Crystal  Case  Functional  Remark  Adsorption energy difference from the bare surface (positive if weaker) [eV]
IrF₆ adsorbed on Ir(211) with an F precoverage of 11.0 nm⁻²  1.09 nm² surface supercell  r²SCAN+rVV10//rev-vdW-DF2  the same calculation in rev-vdW-DF2 missed its lab check on clean surfaces; the layer rearranges into a higher form than its reference, and a lower one may exist; an adsorbed state may be short-lived; it binds differently on the clean surface  2.09
RhH(CO)₄ on Rh(111) with 7.9 preadsorbed CO per nm²  1.01 nm² surface supercell  r²SCAN+rVV10//rev-vdW-DF2  the same calculation in rev-vdW-DF2 missed its lab check on clean surfaces; a bond is so stretched that an adsorbate may be little more than its pieces; a ligand is bound by another atom than usual; a pose with a barely broken bond is lower; an adsorbed state may be short-lived; it may split as it lands; the slab's lower magnetic state isn't used  1.09
BH2 adsorbed on Mo(321) precovered with 1.8 acac per nm²  1.67 nm² cell, acac: acetylacetonate  rev-vdW-DF2  this method missed its lab check on clean surfaces; the layer has a lower arrangement that the search missed; the clean surface's cell may differ in width  -0.04
(CH₃)₃CNH₂/Ru(0001) (methylcyclopentadienyl precoverage 1.9 nm⁻²)  1.59 nm² surface supercell  rev-vdW-DF2  this method missed its lab check on clean surfaces; the clean surface's cell may differ in width  0.32